With r2SCAN+rVV10, we obtain for a bilayer of α-In2Se3-type Ga2Te3 (fourfold side down) in AbBcA AbBcA stacking (bottom-up stacking notation, uppercase anions) (remark: not checked against measurements; rough, as the gap is nearly or fully closed; a layer's own planes slip at some shifts, so it may keep its form only by symmetry) an energy relative to AbBcA BcCaB stacking of 100.12 meV per unit cell, an interlayer distance between facing atomic planes of 4.246 angstrom and a potential step (top vacuum minus bottom vacuum) of -1232.6 mV.